| Formula | System | Theory | Remark | Result |
|---|---|---|---|---|
| O-covered TiN(111) (1 ML O in the sites the next N layer would occupy), 1/3 of the O carrying H | reaction O-H* + WF6 → O-WF5* + HF, surface cell area 0.93 nm², p = 10 Pa | transition-state theory on rev-vdW-DF2//r2SCAN+rVV10 | this method missed its lab check on sticking probabilities | base-10 logarithm of the reverse rate coefficient in s⁻¹ at 250 °C 8.0; log10 of the reaction probability per impingement at T = 250 °C -4.7 |
| bare W(110) surface | reaction Hf(MeCp)2Me(OMe) → C14H19HfO* + H* (by C-H scission; Hf(MeCp)2Me(OMe) = methoxo(methyl)bis(methylcyclopentadienyl)hafnium) at a full inhibitor layer of pyridine (bound by pyridine → C5H4N* + ½ H2; 4.7 per nm²), surface cell area 1.48 nm², p = 10 Pa | transition-state theory on optB88-vdW//r2SCAN+rVV10 | not checked against measurements; a product has no bond to the surface, and might desorb; the inhibitors move aside, over an unknown barrier; with estimated vibrations | base-10 logarithm of the reverse rate coefficient in s⁻¹ at 250 °C -1.9 |